First-principles data

crystal	symmetry	system	functional	result
L12 titanium trialuminide	-	+0.5% [110] uniaxial strain	PET-OMAD-S (machine-learned potential)	E_strained − E_unstrained 0.211 meV/atom; longitudinal stress in uniaxial tension (+) or compression (−) 0.811 GPa
Pb4SSe2Te	P4/mmm	biaxially strained by +1% in the (001) plane, cell otherwise fixed	AM05	E_strained − E_unstrained 2.233 meV/atom; mean in-plane stress (negative in compression) 1.256 GPa
Rb4KH5	R-3m	biaxially strained by -3% in the (0001) plane, cell otherwise fixed	LDA	E_strained − E_unstrained 5.318 meV/atom; mean in-plane stress (negative in compression) -1.246 GPa
titanium orthosilicate	I-4	biaxially strained by +3% in the (001) plane	r2SCAN	E_strained − E_unstrained 9.957 meV/atom; mean in-plane stress (negative in compression) 2.655 GPa
hexagonal chromium disilicide	-	+1.5% [11-20] uniaxial strain	PBEsol	E_strained − E_unstrained 3.144 meV/atom; longitudinal stress in uniaxial tension (+) or compression (−) 5.700 GPa
Ga2PSb	R3m	biaxially strained by -2.4% in the (0001) plane	r²SCAN+rVV10	E_strained − E_unstrained 13.84 meV/atom; mean in-plane stress (negative in compression) -3.991 GPa
beta-Cu2HgI4	I-42m	+3% uniaxial strain along [001], other dimensions held	r2SCAN	E_strained − E_unstrained 2.219 meV/atom; longitudinal stress in uniaxial tension (+) or compression (−) 0.695 GPa
Sr2Fe2OS2Cl2	I4/mmm	+1% [001] uniaxial strain	MACE-MPA-0 (machine-learned potential)	E_strained − E_unstrained 0.457 meV/atom; longitudinal stress in uniaxial tension (+) or compression (−) 0.723 GPa